r²SCAN gives monoclinic Mg$_{8}$In$_{3}$ (110) [C2/m, monoclinic] (8.1 Å thick film) a calculated E$_{g}$ of 0.00 eV.
PBEsol+SOC predicts that a (100)-oriented slab of NbPt (approximately 9 Å thick, with Ta on the outermost Nb sites) has a calculated E$_{g}$ of 0.00 eV.